Task: estimate the HSE06 result for interstitial P in cubic aluminium arsenide (defect charge of -1) (remark: from a small supercell, whose images affect the defect strongly).
Answer: d(P–Al) to the closest Al atom 2.25 Å, k_stretch(P–Al) for the nearest Al 10.0 eV/Å², d(P–As) to the closest As atom 2.32 Å, k_stretch(P–As) for the nearest As 9.9 eV/Å², 2nd to 3rd shortest P–Al interatomic distance 2.41 Å and P–Al stretching force constant for the 2nd to 3rd nearest Al atoms 4.4 eV/Å²